{"formula": "SnGeSe4", "sg": "I-4, No. 82", "case": "3:3 superlattice", "xc": "DFT-PBEsol", "enthalpy of formation [eV atom⁻¹]": -0.24}
{"formula": "HgCu2SbS4", "sg": "I-42m, No. 121", "xc": "DFT-HSE06", "remark": "doubtful: it includes the strain energy of another functional's geometry", "enthalpy of formation [eV atom⁻¹]": -0.18}